Simulation summary

rhombohedral GeBiSbTe₄ (R3̄m), pressure: 4 GPa by r2SCAN+rVV10 -> mean atomic volume 29 Å³/atom
HfZrTi2Si4 (Pmmm) by TPSS (remark: doubtful: it includes the strain energy of another functional's geometry) -> ΔE_f -0.5 eV per atom
monoclinic yttrium scandium aluminum nitride YScAlN₃ (P2/c), pressure: 10 GPa by GGA-PBEsol -> calculated E_g (direct) 0.152 eV
rhombohedral scandium yttrium indium oxide Sc₂YInO₆ (R3), (0001) biaxial strain, ε = +1% by LDA (remark: doubtful) -> m_h* (harmonic average over directions) 1.279 m_e
CuPt-ordered GaAlAs₂, (0001) biaxial strain, ε = +1% by HSE06@PBE -> calculated band gap 1.1 eV
rhombohedral scandium gallium aluminum oxide ScGaAl₂O₆ (R3), (0001) biaxial strain, ε = +3% by CHGNet 0.3.0 (machine-learned potential) -> mean atomic volume 10 Å³/atom
orthorhombic Ag₃Cu₃Sn₂ intermetallic (Pmm2), (001) biaxial strain, ε = +1% by GGA-PBE -> calculated band gap 0.0 eV
BAlAsSb (R3m) by GGA-PBEsol -> D_calc 4.726 g cm⁻³, avg. NN distance r_NN 2.230 Å, unit cell dimension a 3.844 Å, unit-cell edge length c 19.32 Å, average of the 4 shortest interatomic distances from the B site 2.277 Å
tetragonal silver indium iodide AgInI₂ (I4/mcm), biaxially strained by +2% in the (110) plane, cell otherwise fixed by GGA-PBEsol (remark: without LO-TO splitting) -> top zone-centre optical mode 134 1/cm
BaPbTi2O6 (P4/mmm) by GGA-PBEsol -> ΔE_f -2.8 eV per atom
monoclinic cadmium manganese selenide CdMnSe₂ (Pm), (100) biaxial strain, ε = +2% by r²SCAN -> mean atomic volume 28 Å³/atom
Ca2AgGa (Amm2) by GGA-PBEsol -> ΔE_f -0.4 eV per atom
trigonal copper gallium oxide CuGaO₂ (P3m1) by MACE-MPA-0 (machine-learned potential) -> G_H 15.87 GPa, Hill Young's modulus E_H 41.97 GPa, C11 100.8 GPa, C12 56.00 GPa, C13 15.16 GPa, C33 39.26 GPa
orthorhombic FeCoPtNi intermetallic (Pmmm), biaxially strained by +1.5% in the (001) plane, cell otherwise fixed by rVV10 -> density of states within about 0.2 eV of the Fermi energy 0.694 states/eV per atom, ⟨v_F⟩ 3.451 10⁵ m/s, degree of spin polarisation around E_F -52.60 %, maximum atom-resolved spin moment 2.904 μ_B
orthorhombic sodium iron fluoride NaFeF₃ (Cmcm), FM spin arrangement by GGA-PBEsol -> net magnetization 0.8 μB per atom
monoclinic tantalum niobium bromide Ta₃Nb₃Br₁₆ (Cm), (001) biaxial strain, ε = +1% by LDA (remark: doubtful: the gap is so narrow that the bands may be crossed or inverted) -> calculated E_g (direct) 0.059 eV
TaNbP2 (Pmm2), +1.8% shear strain between [001] and [010] by GGA-PBEsol -> density of states within about 0.2 eV of the Fermi energy 0.181 states/eV per atom, strain energy per atom 3.271 meV/atom, shear stress τ 3.742 GPa
L12 LaPd₃ (Pm3̄m) by GGA-PBE -> K_0 108 GPa
monoclinic manganese oxide Mn₅O₈ (C2/m) by r²SCAN -> net magnetization 0.1 μB per atom
6H-SiC (P6₃mc), (0001) biaxial strain, ε = +0.5% by GGA-PBE -> ε(0) 11 [measured: unstrained SiC (α, 6H, P63mc): static permittivity = 10.2]
trigonal InPO₄ (P3₁21) by r²SCAN -> unit cell dimension a 4.937 Å, unit-cell edge length c 11.72 Å, D_calc 4.225 g cm⁻³, avg. NN distance r_NN 1.619 Å, shortest In nearest-neighbour distance 2.031 Å, distance from In to its farthest first-shell neighbor 2.061 Å [measured: InPO4 (Cmcm): density = 4.9 g/cm³]
InAlSb2 (Pmm2) by GGA-PBE -> ΔE_f 0.1 eV per atom
tetragonal calcium iron cobalt antimonide CaFeCoSb₂ (I4̄m2) by PET-OMat-S (machine-learned potential) (remark: not the ground state; without LO-TO splitting) -> top zone-centre optical mode 262 1/cm
Ru2IrNiSi8 (R3m), at 20 GPa by GGA-PBE -> ΔV/V -9.569 %